Relaxed structures from a DFT study of these cases:
- the N-P pair (interstitial N and P on Mo's site) in Mo (Im-3m); 108-site supercell
- interstitial N in Mo (Im-3m); 108-site supercell
- P on Mo's site in Mo (Im-3m); 108-site supercell

They can include metastable forms, forms that only their symmetry keeps from distorting, and reference structures, such as a clean host or a free molecule. Many lattices were held, and may come from another functional. Learned potentials proposed many of the starting structures, and made any amorphous part.

A supercell with interstitial N and P in place of Mo (107 Mo, 1 N and 1 P atoms), relaxed in r2SCAN:
109
Lattice="0 -9.4647 -9.4647 9.4647 -9.4647 0 -9.4647 -9.4647 0" pbc="T T T"
Mo -3.155 -22.086 -9.463
Mo 0 -22.086 -9.463
Mo -6.312 -18.929 -9.463
Mo -3.164 -18.938 -9.454
Mo 0.009 -18.938 -9.454
Mo 3.157 -18.929 -9.463
Mo -6.312 -15.775 -9.463
Mo -3.164 -15.765 -9.454
Mo 0.009 -15.765 -9.454
Mo 3.157 -15.775 -9.463
Mo -3.155 -12.618 -9.463
Mo 0 -12.618 -9.463
Mo 7.887 -17.352 -8.036
Mo -1.577 -23.66 -7.897
Mo 1.572 -23.667 -7.882
Mo -4.739 -20.513 -7.89
Mo -1.577 -20.509 -7.886
Mo 1.584 -20.513 -7.89
Mo 4.738 -20.501 -7.882
Mo -7.885 -17.352 -7.897
Mo -4.734 -17.352 -7.886
Mo -1.577 -17.352 -7.885
Mo 1.58 -17.352 -7.886
Mo 4.73 -17.352 -7.897
Mo -4.739 -14.191 -7.89
Mo -1.577 -14.195 -7.886
Mo 1.584 -14.191 -7.89
Mo 4.738 -14.203 -7.882
Mo -1.577 -11.044 -7.897
Mo 1.572 -11.036 -7.882
Mo 0.003 -22.09 -6.31
Mo -3.157 -18.932 -6.308
Mo 0.002 -18.932 -6.308
Mo 3.161 -18.932 -6.31
Mo -6.315 -15.772 -6.31
Mo -3.157 -15.772 -6.308
Mo 0.002 -15.772 -6.308
Mo 3.161 -15.772 -6.31
Mo 6.329 -15.793 -6.277
Mo -6.31 -12.62 -6.307
Mo -3.158 -12.614 -6.31
Mo 0.003 -12.614 -6.31
Mo 3.155 -12.62 -6.307
Mo 6.307 -12.625 -6.31
Mo 3.149 -9.467 -6.31
Mo -3.136 -9.446 -6.277
Mo -0.019 -9.446 -6.277
Mo -0.019 -6.329 -6.277
N -1.577 -7.887 -5.949
Mo -1.577 -20.513 -4.737
Mo 1.581 -20.511 -4.735
Mo -4.738 -17.352 -4.737
Mo -1.577 -17.352 -4.745
Mo 1.584 -17.352 -4.737
Mo 4.693 -17.352 -4.728
Mo -7.893 -14.203 -4.74
Mo -4.736 -14.193 -4.735
Mo -1.577 -14.191 -4.737
Mo 1.581 -14.193 -4.735
Mo 4.738 -14.203 -4.74
Mo 7.887 -14.157 -4.728
Mo -1.577 -11.082 -4.728
Mo -4.727 -11.036 -4.74
Mo 1.572 -11.036 -4.74
Mo 4.729 -11.046 -4.735
Mo 1.617 -7.887 -4.728
P -1.577 -7.887 -4.22
Mo 0.003 -18.933 -3.161
Mo -3.158 -15.771 -3.161
Mo 0.003 -15.771 -3.161
Mo -6.31 -12.62 -3.154
Mo 3.155 -12.62 -3.154
Mo -3.145 -9.455 -3.157
Mo -0.01 -9.455 -3.157
Mo 6.307 -9.468 -3.161
Mo -3.145 -6.32 -3.157
Mo -0.01 -6.32 -3.157
Mo 3.157 -15.769 -3.149
Mo -3.16 -12.617 -3.149
Mo 0.005 -12.617 -3.149
Mo 6.304 -12.622 -3.149
Mo -6.307 -9.47 -3.149
Mo 3.152 -9.47 -3.149
Mo 3.152 -6.304 -3.149
Mo 0.005 -3.157 -3.149
Mo -1.577 -17.352 -1.621
Mo 1.579 -17.352 -1.586
Mo -4.736 -14.193 -1.579
Mo -1.577 -14.195 -1.586
Mo 1.581 -14.193 -1.579
Mo 4.726 -14.191 -1.575
Mo -7.883 -11.046 -1.579
Mo -4.739 -11.048 -1.575
Mo -1.577 -11.042 -1.57
Mo 1.584 -11.048 -1.575
Mo 4.728 -11.046 -1.579
Mo 7.887 -11.044 -1.586
Mo -4.732 -7.887 -1.57
Mo 1.577 -7.887 -1.57
Mo 4.73 -7.887 -1.586
Mo -1.577 -4.732 -1.57
Mo 1.584 -4.726 -1.575
Mo -1.577 -7.887 -1.479
Mo -3.16 -15.77 -0.01
Mo 0.005 -15.77 -0.01
Mo 3.155 -12.62 0
Mo -9.46 -9.469 -0.01
Mo 6.305 -9.469 -0.01
Mo 3.155 -3.155 0

A supercell with interstitial N and P in place of Mo (107 Mo, 1 N and 1 P atoms), relaxed in r2SCAN:
109
Lattice="0 -9.4647 -9.4647 9.4647 -9.4647 0 -9.4647 -9.4647 0" pbc="T T T"
Mo -3.163 -22.085 -9.46
Mo -6.31 -18.937 -9.46
Mo 3.165 -15.784 -9.452
Mo -0.009 -12.609 -9.452
Mo 3.146 -12.629 -9.46
Mo -3.159 -18.934 -9.444
Mo 0.006 -18.93 -9.441
Mo -3.156 -15.769 -9.441
Mo 0.014 -15.76 -9.442
Mo 7.89 -17.349 -8.226
Mo 1.584 -23.655 -7.9
Mo -1.575 -23.643 -7.918
Mo -4.741 -20.515 -7.881
Mo -1.578 -20.511 -7.88
Mo 1.576 -20.515 -7.888
Mo 4.698 -20.541 -7.911
Mo -4.737 -17.353 -7.88
Mo 1.593 -17.351 -7.879
Mo 4.771 -17.399 -7.881
Mo -7.868 -17.35 -7.918
Mo -1.573 -17.348 -7.855
Mo -4.741 -14.199 -7.888
Mo -1.576 -14.181 -7.879
Mo 1.585 -14.189 -7.873
Mo 4.738 -14.214 -7.88
Mo -1.625 -11.003 -7.881
Mo 1.561 -11.036 -7.88
Mo 0 -22.09 -6.31
Mo -3.159 -18.934 -6.31
Mo 0.018 -18.932 -6.31
Mo 3.157 -18.939 -6.31
Mo -9.448 -15.758 -6.31
Mo -6.316 -15.775 -6.31
Mo -3.157 -15.756 -6.31
Mo 0.013 -15.762 -6.31
Mo 3.194 -15.795 -6.31
Mo 6.387 -15.807 -6.31
Mo -6.327 -12.637 -6.31
Mo -3.164 -12.617 -6.31
Mo -0.02 -12.58 -6.31
Mo 3.15 -12.625 -6.31
Mo 6.308 -12.644 -6.31
P -3.425 -9.735 -6.31
Mo 3.13 -9.467 -6.31
Mo -0.033 -9.388 -6.31
N -1.419 -7.729 -6.31
Mo -1.573 -17.348 -4.765
Mo -1.578 -20.511 -4.74
Mo 1.576 -20.515 -4.731
Mo -4.737 -17.353 -4.74
Mo 1.593 -17.351 -4.74
Mo 4.771 -17.399 -4.739
Mo -7.881 -14.19 -4.72
Mo -4.741 -14.199 -4.731
Mo -1.576 -14.181 -4.74
Mo 1.585 -14.189 -4.746
Mo 4.738 -14.214 -4.74
Mo 7.889 -14.178 -4.702
Mo -4.766 -11.076 -4.708
Mo 4.724 -11.051 -4.739
Mo -1.625 -11.003 -4.739
Mo 1.561 -11.036 -4.74
Mo 1.597 -7.885 -4.702
Mo -1.574 -7.884 -4.394
Mo -3.159 -18.934 -3.176
Mo 0.006 -18.93 -3.178
Mo -3.156 -15.769 -3.178
Mo 0.014 -15.76 -3.177
Mo 3.165 -15.784 -3.167
Mo -3.16 -12.618 -3.152
Mo -0.009 -12.609 -3.167
Mo 3.146 -12.629 -3.159
Mo 6.302 -12.62 -3.159
Mo -6.308 -9.47 -3.152
Mo 3.154 -9.473 -3.159
Mo -6.32 -12.63 -3.139
Mo -3.163 -9.472 -3.075
Mo 0.014 -9.482 -3.112
Mo -3.173 -6.296 -3.112
Mo 0.012 -6.298 -3.116
Mo 3.154 -6.308 -3.147
Mo 0.002 -3.155 -3.147
Mo -1.568 -17.342 -1.696
Mo 1.59 -17.352 -1.603
Mo -4.736 -14.197 -1.577
Mo -1.577 -14.185 -1.603
Mo 1.586 -14.189 -1.597
Mo 4.729 -14.197 -1.578
Mo -4.745 -11.054 -1.568
Mo 4.72 -11.054 -1.586
Mo -7.887 -11.045 -1.577
Mo -1.58 -11.044 -1.56
Mo 1.578 -11.045 -1.578
Mo 7.885 -11.044 -1.595
Mo -4.734 -7.889 -1.56
Mo 1.59 -7.887 -1.552
Mo 4.73 -7.889 -1.595
Mo -1.577 -4.72 -1.552
Mo 1.586 -4.724 -1.558
Mo -1.568 -7.878 -1.459
Mo 6.302 -9.472 -0.08
Mo 0.014 -18.947 -0.043
Mo -3.173 -15.76 -0.043
Mo 0.012 -15.763 -0.039
Mo 3.154 -15.772 -0.008
Mo 0.002 -12.62 -0.008
Mo 3.145 -12.63 -0.016
Mo 6.304 -12.618 -0.003
Mo 3.157 -9.47 -0.003

A supercell with interstitial N and P in place of Mo (107 Mo, 1 N and 1 P atoms), relaxed in r2SCAN:
109
Lattice="0 -9.4647 -9.4647 9.4647 -9.4647 0 -9.4647 -9.4647 0" pbc="T T T"
Mo -3.149 -22.095 -9.454
Mo -0.005 -22.095 -9.454
Mo -6.306 -18.933 -9.463
Mo 3.151 -18.933 -9.463
Mo -3.159 -12.625 -9.462
Mo 0.004 -12.625 -9.462
Mo -3.161 -18.939 -9.44
Mo 0.006 -18.939 -9.44
Mo -3.16 -15.773 -9.441
Mo 0.005 -15.773 -9.441
Mo 7.887 -17.401 -8.257
Mo 1.56 -23.666 -7.887
P -1.577 -23.565 -7.888
Mo -4.737 -20.515 -7.882
Mo -1.577 -20.527 -7.875
Mo 1.582 -20.515 -7.882
Mo 4.737 -20.501 -7.879
Mo -4.742 -17.353 -7.879
Mo -1.577 -17.367 -7.857
Mo 1.587 -17.353 -7.879
Mo -7.892 -17.347 -7.915
Mo 4.738 -17.347 -7.915
Mo -4.754 -14.191 -7.879
Mo -1.577 -14.188 -7.876
Mo 1.599 -14.191 -7.879
Mo 4.75 -14.202 -7.887
Mo -1.577 -11.031 -7.909
Mo 1.573 -11.036 -7.879
Mo -0.007 -22.105 -6.307
Mo 3.152 -22.081 -6.308
Mo -3.164 -18.938 -6.31
Mo 0.009 -18.938 -6.31
Mo 3.173 -18.922 -6.313
Mo 6.33 -18.888 -6.308
N 7.887 -17.26 -6.331
Mo -6.336 -15.772 -6.309
Mo -3.164 -15.768 -6.31
Mo 0.009 -15.768 -6.31
Mo 3.181 -15.772 -6.309
Mo 6.361 -15.767 -6.328
Mo 9.413 -15.767 -6.328
Mo -3.152 -12.6 -6.309
Mo -0.003 -12.6 -6.309
Mo 3.158 -12.616 -6.308
Mo 6.317 -12.64 -6.307
Mo 3.137 -9.458 -6.313
Mo -0.02 -9.424 -6.308
Mo -1.577 -17.352 -4.764
Mo -1.577 -20.518 -4.74
Mo 1.583 -20.512 -4.74
Mo -4.747 -17.354 -4.738
Mo 1.592 -17.354 -4.738
Mo 4.739 -17.342 -4.717
Mo -7.892 -14.195 -4.732
Mo -4.738 -14.189 -4.737
Mo -1.577 -14.189 -4.724
Mo 1.584 -14.189 -4.737
Mo 4.737 -14.195 -4.732
Mo 7.887 -14.187 -4.687
Mo -4.729 -11.03 -4.732
Mo -1.577 -11.04 -4.712
Mo 1.574 -11.03 -4.732
Mo 4.727 -11.047 -4.74
Mo 1.57 -7.877 -4.717
Mo -1.577 -7.896 -4.394
Mo -3.159 -18.934 -3.184
Mo 0.004 -18.934 -3.184
Mo -6.309 -15.767 -3.158
Mo -3.159 -15.77 -3.179
Mo 0.004 -15.77 -3.179
Mo 3.154 -15.767 -3.158
Mo -9.457 -12.615 -3.155
Mo -6.308 -12.62 -3.153
Mo -3.159 -12.62 -3.154
Mo 0.004 -12.62 -3.154
Mo 3.153 -12.62 -3.153
Mo 6.302 -12.615 -3.155
Mo -6.308 -9.467 -3.159
Mo 3.153 -9.467 -3.159
Mo -3.172 -9.486 -3.102
Mo 0.017 -9.486 -3.102
Mo -3.175 -6.292 -3.11
Mo 0.021 -6.292 -3.11
Mo -1.577 -17.356 -1.698
Mo 1.579 -17.347 -1.598
Mo -4.736 -14.193 -1.584
Mo -1.577 -14.202 -1.58
Mo 1.581 -14.193 -1.584
Mo 4.722 -14.19 -1.565
Mo -4.735 -11.053 -1.567
Mo -1.577 -11.054 -1.552
Mo 1.581 -11.053 -1.567
Mo 7.887 -11.054 -1.601
Mo -7.872 -11.047 -1.59
Mo 4.717 -11.047 -1.59
Mo -4.743 -7.892 -1.56
Mo 1.588 -7.892 -1.56
Mo 4.731 -7.882 -1.598
Mo -1.577 -4.729 -1.563
Mo 1.587 -4.726 -1.565
Mo -1.577 -7.89 -1.463
Mo 0.026 -18.961 -0.063
Mo 6.284 -9.497 -0.063
Mo -3.166 -15.759 -0.047
Mo 0.011 -15.759 -0.047
Mo 3.152 -15.771 0
Mo -6.306 -12.618 -0.002
Mo 3.151 -12.618 -0.002
Mo 3.157 -6.307 0

A supercell with interstitial N and P in place of Mo (107 Mo, 1 N and 1 P atoms), relaxed in r2SCAN:
109
Lattice="0 -9.4647 -9.4647 9.4647 -9.4647 0 -9.4647 -9.4647 0" pbc="T T T"
Mo -3.168 -22.081 -9.463
Mo 3.157 -22.083 -9.459
Mo -6.307 -18.943 -9.463
Mo 3.154 -12.62 -9.464
Mo -3.156 -18.93 -9.445
Mo 0.005 -18.942 -9.447
Mo -3.168 -15.77 -9.447
Mo 7.884 -17.355 -8.174
Mo -1.583 -23.657 -7.913
Mo 1.58 -23.659 -7.902
Mo -4.739 -20.514 -7.885
Mo -1.573 -20.515 -7.879
Mo 1.585 -20.51 -7.884
Mo 4.742 -20.497 -7.871
Mo -7.883 -17.358 -7.913
Mo -1.578 -17.353 -7.866
Mo 1.585 -17.353 -7.884
Mo -4.74 -17.348 -7.879
Mo 4.733 -17.35 -7.904
Mo -4.736 -14.189 -7.884
Mo -1.578 -14.19 -7.884
Mo 1.581 -14.194 -7.893
Mo 4.734 -14.203 -7.883
Mo -1.575 -11.042 -7.904
Mo 1.571 -11.041 -7.883
Mo -0.016 -25.255 -6.371
Mo -0.001 -22.106 -6.318
Mo -3.171 -18.945 -6.314
Mo 0.004 -18.94 -6.312
Mo 3.173 -18.933 -6.314
Mo -6.331 -15.775 -6.318
Mo -3.165 -15.77 -6.312
Mo 0 -15.774 -6.328
Mo 3.167 -15.778 -6.313
Mo 6.344 -15.823 -6.28
Mo -6.309 -12.619 -6.307
Mo -3.159 -12.601 -6.314
Mo -0.004 -12.608 -6.313
Mo 3.156 -12.619 -6.316
Mo 6.315 -12.646 -6.308
Mo 3.129 -9.46 -6.308
Mo -3.114 -9.424 -6.287
Mo -0.048 -9.43 -6.28
N -1.593 -7.903 -6.191
Mo -1.579 -17.354 -4.759
Mo -7.893 -14.203 -4.752
Mo -1.578 -20.513 -4.742
Mo 1.584 -20.515 -4.739
Mo -4.739 -17.353 -4.742
Mo 1.587 -17.355 -4.744
Mo 4.743 -17.347 -4.7
Mo -4.741 -14.19 -4.739
Mo -1.58 -14.187 -4.744
Mo 1.581 -14.193 -4.747
Mo 4.733 -14.194 -4.741
Mo 7.896 -14.181 -4.709
Mo -4.718 -11.028 -4.724
Mo -1.573 -11.032 -4.7
Mo 1.581 -11.042 -4.741
Mo 4.727 -11.048 -4.734
Mo 1.594 -7.878 -4.709
Mo -1.299 -7.609 -4.27
Mo -0.001 -18.953 -3.176
Mo -3.161 -18.936 -3.174
Mo -3.179 -15.775 -3.176
Mo -0.006 -15.781 -3.184
Mo 3.142 -15.775 -3.158
Mo -6.311 -12.621 -3.157
Mo -3.162 -12.623 -3.157
Mo -0.001 -12.633 -3.158
Mo 3.149 -12.625 -3.156
Mo 6.299 -12.62 -3.155
Mo -6.313 -9.472 -3.157
Mo 3.154 -9.475 -3.155
Mo 3.132 -6.32 -3.165
Mo -0.01 -3.177 -3.165
Mo 6.23 -15.739 -3.095
Mo -3.151 -9.461 -3.133
Mo 0.036 -9.544 -3.095
P 0.146 -6.163 -3.019
Mo -1.579 -17.354 -1.669
Mo 1.577 -17.358 -1.6
Mo -4.745 -14.189 -1.586
Mo -1.583 -14.197 -1.6
Mo 1.576 -14.198 -1.592
Mo 4.713 -14.189 -1.569
Mo -7.879 -11.055 -1.586
Mo -1.585 -11.055 -1.554
Mo 1.585 -11.062 -1.569
Mo 4.723 -11.052 -1.582
Mo -4.731 -11.041 -1.578
Mo 7.886 -11.049 -1.595
Mo -4.745 -7.895 -1.554
Mo 1.581 -7.903 -1.558
Mo 4.725 -7.889 -1.595
Mo -1.593 -4.728 -1.558
Mo 1.583 -4.726 -1.571
Mo -1.594 -7.904 -1.485
Mo -3.176 -15.759 -0.037
Mo 0.012 -15.763 -0.047
Mo -0.005 -12.622 -0.004
Mo -9.449 -9.486 -0.037
Mo 3.149 -9.465 -0.001
Mo 6.287 -9.487 -0.035
Mo -6.312 -6.315 -0.004
Mo -0.013 -6.323 -0.006
Mo 3.149 -6.313 0
Mo -3.156 -3.16 -0.001
Mo -0.004 -3.16 0
